Computed values

Q: What does r2SCAN+U+rVV10 give for cesium manganese rhodium chloride (CsMnRhCl6) (No. 149)?
A: The other spins edge below the valence band top is 0.17 eV and the other spins edge above the conduction band bottom is 0.00 eV.

Task: estimate the r2SCAN+rVV10 result for barium gallium antimonide (Ba7Ga4Sb9) (No. 59).
Answer: volume 35.0 Å³/atom

Q: What does r2SCAN+rVV10 give for C8H23AgN2O5 (P-1)?
A: The mean Bader basin volume (Ag) is 22.8 Å³, the mean Bader basin volume (C) is 7.6 Å³, the mean Bader basin volume (O) is 18.1 Å³, the mean Bader basin volume (N) is 12.6 Å³ and the mean Bader basin volume (H) is 5.0 Å³.

Q: What does r2SCAN+rVV10 give for LuTeAt (No. 59)?
A: The hole mass (along a) is 0.21 m_e, the hole mass (along b) is 0.53 m_e and the hole mass (along c) is 3.5 m_e.